Computed values

With RPBE, we obtain for the Cr_Al defect in CuAl2 in No. 140 (remark: not checked against measurements) a relative formation energy of Cr (most stable site = 0) under extreme Cu-rich conditions, at which a native defect forms at no energy cost of 0.00 eV, a relative formation energy of Cr (most stable site = 0) under extreme Al-rich conditions, at which a native defect forms at no energy cost of 0.54 eV and a ΔE_f relative to the most stable Cr site (midpoint chemical potentials) of 0.00 eV.

Calculations on the bond-breaking step that turns adsorbed HCHO into adsorbed CH2 plus oxygen adatom on Al/Sc-terminated Al3Sc(111) with harmonic transition-state theory on optB88-vdW//rev-vdW-DF2 (remark: the same calculation in rev-vdW-DF2 missed its lab check on barriers) yield a lg(k_fwd/s⁻¹) at 200 °C of 7.3, a lg(k_fwd/s⁻¹) at 300 °C of 8.4, a lg(k_fwd/s⁻¹) at 400 °C of 9.2, a common logarithm of the rate constant of the back reaction in s⁻¹ per site, at 300 °C and unit coverages of -9.6 and a log10 γ at 300 °C, γ = reaction probability per gas-surface collision of 0.0.

Calculations on the band of the twist of NH2 bonded to two Mo (one mode per cell) at the reacting site after the step NH3 → NH2* + H* (NH3 dissociates at a bond to H) on bare Mo(110) (1.1 nm² cell) with r2SCAN+rVV10 (remark: not checked against measurements; the product may have lower forms) yield a surface-normal component of the infrared intensity per cell of 0.0 km/mol.

With r2SCAN+rVV10//rev-vdW-DF2, we obtain for dissociation of adsorbed cyclo[C(CHC)CH(O)CHCHCHCH] into cyclo[C(CHC)CH(O)CCHCHCH]* and H* on Ru(10-15) (remark: the same calculation in rev-vdW-DF2 missed its lab check) a barrier height from the adsorbed reactant to the transition state of 1.54 eV.

With HSE06, we obtain for lanthanum-doped tetragonal ZrO2 (space group P42/nmc) with La on 18.8% of its cation sites and compensating vacancies on 4.69% of its O sites (unstressed, disorder represented by a single Zr26La6O61 quasirandom cell) (remark: not checked against measurements; the tetragonal cell is distorted, and is tetragonal only on average; nearer to cubic than to tetragonal) a shortest axis of the pseudocubic unit cell of 5.197 angstrom, a middle pseudocubic lattice parameter of 5.207 angstrom and a longest pseudocubic lattice constant of 5.230 angstrom.

With rev-vdW-DF2, we obtain for AlH(N(CH3)2) adsorbed on Al-terminated RuAl(100) a shortest bond between an Al atom of the adsorbate and an Al atom of the surface of 2.63 angstrom, a d(Al_ads–Ru_surf), shortest of 3.00 angstrom, a d(N_ads–Al_surf), shortest of 2.01 angstrom, a d(H_ads–Al_surf), shortest of 1.76 angstrom, a d(Al–N) in the adsorbate of 2.02 angstrom and a d(C–N) in the adsorbate of 1.48 angstrom.

Calculations on the reaction C2H2N3* + H* → triazole at a full inhibitor layer of 1,2,4-triazole (bound by triazole + NH2* → C2H2N3* + NH3; 3.4 per nm²) on amorphous Si3N4 film surface with NH2 and NH site densities of 4.3 and 4.3 nm⁻², respectively (1.16 nm² of surface per supercell) with transition-state theory on HSE06-D3(BJ)//r2SCAN+rVV10 (remark: r2SCAN+rVV10 missed its lab check on layers' densities and losses; its edge-sharing tetrahedra may be unusually reactive; one patch of a glass that a learned potential made; the slab has a lower form) yield an E_A (Arrhenius) for volatile product desorption at 250 °C of 2.04 eV and a base-10 logarithm of the product desorption rate constant in s⁻¹ at 250 °C of -1.7.

Calculations on gas-phase NH2⁺ formation via e⁻ + ZrF2(NH2) → ZrF2 + NH2⁺ + 2e⁻ with ωB97M-V//ωB97X-D3(BJ) (remark: not checked against measurements; a ground state's spin is unsure) yield a thermochemical threshold E_th(0 K) of 15.73 eV.

Calculations on a single Ir adatom on Ir(111) with In in a quarter of its top layer with transition-state theory on PBEsol with r2SCAN+rVV10's prefactor (remark: not checked against measurements; the added element's arrangement is assumed) yield a hopping rate per path in the easiest direction at 25 °C of 3.4e-06 s⁻¹, a hopping rate per path in the easiest direction at 100 °C of 0.012 s⁻¹, a hopping rate per path in the easiest direction at 250 °C of 120 s⁻¹ and a hopping rate per path in the easiest direction at 400 °C of 21000 s⁻¹.

With transition-state theory on HSE06-D3(BJ)//r2SCAN+rVV10, we obtain for the reaction Hf(NEtMe)4 → Hf(NEtMe)3* + NEtMe* (Hf(NEtMe)4 = tetrakis(ethylmethylamido)hafnium) on amorphous Ta2O5 surface with an OH density of 4.7 nm⁻² (supercell area 1.27 nm², p_gas = 10 Pa) (remark: r2SCAN+rVV10 missed its lab check on sticking probabilities; crowded by its periodic images; one patch of a glass that a learned potential made; other bonds change too; the slab has a lower form; with estimated vibrations) a base-10 logarithm of the unimolecular rate constant from the adsorbed state in s⁻¹ at 250 °C of 5.4.

With r²SCAN, we obtain for Nb at the coincidence boundary between Mo (110) and TiN (001) (substituting at the Mo site of greatest compression, areal density one solute per 0.84 nm², 12:10 cell matching, rotation angle 26.2°, TiN in-plane strains of -1.9% and -4.1%) (remark: not checked against measurements; an idealized interface, with no sites tried inside the TiN) an E_seg vs. substitutional solute in bulk Mo (E_seg < 0: segregation favored) of 0.21 eV.

With r2SCAN ΔSCF on r2SCAN+rVV10 geometries, we obtain for a Ti atom (in C9H21O3Ti; bonded to 3 O, and to 2 O of the surface) of the adsorbed product of the step O-H* + Ti(OiPr)4 → O-Ti(OiPr)3* + iPrOH on hydroxylated monoclinic HfO2(-111), with 2.3 terminal OH and 2.3 bridging OH per nm² (coverage 0.76 per nm²) (remark: its lab check passed, but had no case like this; its calibration, in a metal, may not carry over; the product may have lower forms; less sure for a transition metal in a compound) a Ti 2p3/2 core-level binding energy (CLBE, from the surface's pre-adsorption vacuum level, aligned to one measured peak) of 462.45 eV.